DFT results

- gas-phase reaction ZrMeCl3 → ZrCl3 + Me: a collision-limit estimate on CCSD(T)//PBE0-D3(BJ) (remark: not checked against measurements) log10 of an upper bound on the high-pressure rate constant in s⁻¹ (200 °C) -14.4, log10 of an upper bound on the high-pressure rate constant in s⁻¹ (300 °C) -8.9, log10 of an upper bound on the high-pressure rate constant in s⁻¹ (400 °C) -5.0
- clean (110) facet of W, reaction [C2H3O2]* + Hf(MeCp)2Me(OMe) → Me* + [C2H3O2]Hf(MeCp)2(OMe)* (Hf(MeCp)2Me(OMe) = methoxo(methyl)bis(methylcyclopentadienyl)hafnium) at a full inhibitor layer of acetic acid (bound by AcOH → C2H3O2* + ½ H2; 7.4 per nm²), less one molecule per cell,, 1.48 nm² periodic slab, gas held at 10 Pa: transition-state theory on rev-vdW-DF2//r²SCAN+rVV10 (remark: not checked against measurements; from a constrained structure, not a true saddle; the final products' energy is unknown; with estimated vibrations) log10 of the net rate per site in s⁻¹, ignoring competing reactions (150 °C) -57.5, log10 of the net rate per site in s⁻¹, ignoring competing reactions (250 °C) -47.5, log10 of the net rate per site in s⁻¹, ignoring competing reactions (350 °C) -40.7
- amorphous mixed oxide of indium, gallium and zinc in the atomic proportions 2:1:3, O atom (bonded to 1 Ga and 2 Zn; 2.39 Å from the defect) at an O vacancy (charge 0; the missing O was bonded to 2 In, 1 Ga and 1 Zn; nearest metals Ga at 1.7 Å, In at 2.1 Å, In at 2.4 Å, Zn at 2.7 Å and Zn at 2.9 Å): HSE06 on r²SCAN geometries (remark: such values missed their lab check; a learned potential made the glass; it may ionize in a larger cell) quadrupole coupling C_Q of ¹⁷O 4.81 MHz
- the first transition state in the aqueous cleavage of the Si-O bond of SiH2(OSiH3)-OSiH3 (a cluster model of hydrogen silsesquioxane) by acid hydrolysis with H3O⁺, 3 further explicit waters, etchant at 1 mol/L, associative path; at this point: Si-O forms and H transfer: ωB97M-V/SMD//B3LYP-D4 Si-O Wiberg bond order (bond to the leaving group) 0.45, intrinsic atomic orbital charge on the central Si 1.33 e, intrinsic atomic orbital charge on the leaving O -0.89 e, Si-O Wiberg bond order (forming bond) 0.37
- adsorbed layer of SiCl on Si-terminated NbSi2(10-12), slab cell with a surface area of 1.53 nm²: rev-vdW-DF2 work function (7.8 per nm²) 5.52 eV, mean Bader charge per adsorbate (7.8 per nm²) -0.13 e, work function (8.5 per nm²) 5.47 eV, mean Bader charge per adsorbate (8.5 per nm²) -0.13 e
- amorphous SiO2 with 4.1 OH per nm², band of the O-H stretch of weakly hydrogen-bonded OH bonded to Si (one mode per cell) at the reacting site after the step O-H* + SiH2I2 → O-SiH2I* + HI, 1.5 nm² cell: PBEsol (remark: such values missed their lab check in r2SCAN+rVV10; one small patch, and a learned potential made the glass; the product may have lower forms) harmonic wavenumber 3406 cm-1
- wurtzite GaN with 16.7% Zn and 16.7% Hf on the cation sublattice, film orientation (0001), -2% biaxial strain, Ga32Zn8Hf8N48 simulation cell, one quasi-random structure: r²SCAN+rVV10 density 7.176 g/cm³, effective polar phonon frequency (perpendicular to c) 540 cm-1, effective polar phonon frequency (along c) 493 cm-1
- the gas-phase dissociative electron attachment e⁻ + Ta(NtBu)F → Ta(NtBu) + F⁻: r²SCAN-D4//ωB97X-D3(BJ) (remark: not checked against measurements) thermochemical threshold energy at 0 K 3.11 eV
- amorphous mixed oxide of indium, gallium and zinc in the atomic proportions 2:1:1, O atom (bonded to 1 Ga and 3 Zn; 3.44 Å from the defect) at interstitial H (charge -1; as a hydroxyl; nearest metals Ga at 2.4 Å, In at 2.7 Å, In at 2.9 Å, Zn at 2.9 Å and In at 3.1 Å): HSE06 on r²SCAN geometries (remark: such values missed their lab check; a learned potential made the glass; the structure isn't a minimum in HSE06; it may ionize in a larger cell; metals trap two of the electrons, and in HSE06 such forms are almost never as stable as charge +1; includes a lasting rearrangement of the glass) quadrupole coupling C_Q of ¹⁷O 4.93 MHz
- W(110) (clean) vs. a-SiO2 (4.1 OH nm⁻²), initial uptake of trichloro(cyclopentadienyl)hafnium after the inhibitor aniline (100 Pa; a layer with a one-molecule gap in each cell wherever it stays), precursor partial pressure 10 Pa: transition-state theory on rev-vdW-DF2//r²SCAN+rVV10 (no better than guessing on published processes) (remark: this method missed its lab check on sticking probabilities; first steps on ideal surfaces, not a film's selectivity; one patch of a glass that a learned potential made; the slab has a lower form; this approach missed its lab check on selectivity; uptake on SiO2 may be too low; uptake on W(110) may be too high) log10 of the uptake rate on W(110) over that on SiO2 (150 °C) 2.3, log10 of the uptake rate on W(110) over that on SiO2 (250 °C) 3.1, log10 of the uptake rate on W(110) over that on SiO2 (350 °C) 3.5
- aqueous conversion of [As(C6H4O2)(OH)] (trigonal pyramidal, singlet, ligand bound by 2 phenolic O) to [As(C6H5O2)(OH)2] (trigonal pyramidal, singlet, ligand bound by 1 phenolic O, protonated at phenolic O), balanced by liquid water; ligand, in any protonation state: catecholate: ωB97M-V/SMD//B3LYP-D4 with no outer waters (remark: not checked against measurements) standard Gibbs energy change at 25 °C 22.5 kJ/mol
- Ga + Cs system (two neutral atoms in free space), lowest electronic state found, unrestricted calculation: scalar-relativistic r²SCAN expectation value of S² (1.3 Å apart) 2.01, expectation value of S² (1.4 Å apart) 2.01, expectation value of S² (1.5 Å apart) 2.01, expectation value of S² (1.6 Å apart) 2.01, expectation value of S² (1.8 Å apart) 2.01, expectation value of S² (2 Å apart) 2.01
- the aqueous cleavage of the Si-O bond of Si(OH)F2-OH by HF with H3O⁺, 3 further explicit waters, etchant at 1 mol/L, its parts already together, an alternative to the lowest path found, associative path: r²SCAN-D4/SMD//B3LYP-D4 (remark: this method missed its lab check) Gibbs energy barrier at 25 °C (largest rise from the reactants or any minimum reached first) 45.4 kJ/mol
- Σ3 (111)[1-10] STGB in fcc Ir: PBEsol (remark: not checked against measurements) work of separation 5.21 J/m²
- a-TiO2 slab with 4.1 surface OH per nm², reaction O-H* + HfCl4 → O-HfCl3* + HCl at a full inhibitor layer of acetylacetone (enol) (bound by Hacac + OH* → C5H7O2* + H2O; 2.0 per nm²), less one molecule per cell,, in-plane cell area 1.46 nm²: r²SCAN+rVV10 (remark: one patch of a glass that a learned potential made) Bader charge of the reacting H atom at the transition state 0.56 e, Bader charge of the reacting Hf atom at the transition state 2.58 e, Bader charge of the reacting Cl atom at the transition state -0.67 e
- amorphous InGaZnO4, Ga atom (bonded to 5 O; 3.02 Å from the defect) at an O vacancy holding two H (charge +2; as one H on metal and a hydroxyl; the missing O was bonded to 2 Ga and 1 Zn; nearest metals Ga at 1.8 Å, Ga at 1.9 Å, Zn at 2.5 Å, Zn at 3.9 Å and Ga at 3.9 Å): r2SCAN (remark: not checked against measurements; a learned potential made the glass; without the cell's charged background, about 0.2 eV higher per unit of positive charge; with the core hole its sign may differ) initial-state Ga 1s binding-energy shift (relative to its element's mean in the defect-free film) 0.27 eV, initial-state Ga 1s binding-energy shift (relative to the same atom without the defect) -0.21 eV